First-principles data

HfTi2N2 [Immm] / r2SCAN meta-GGA / bulk modulus 213 GPa
Sr3Cu2Sc2O5S2 [I4/mmm] / r2SCAN meta-GGA / bulk modulus 100 GPa